DFT results

Sr2Pt2Al3 [C2/m], (001) slab, thickness t = 6.5 Å by DFT (r2SCAN) (remark: doubtful) -> mean density of states in a window of roughly ±0.2 eV centred on EF 0.749 states/eV per atom
SrLaAu3 [Cmcm], (010) slab, thickness t = 14.3 Å by DFT-PBEsol -> mean density of states in a window of roughly ±0.2 eV centred on EF 0.612 states/eV per atom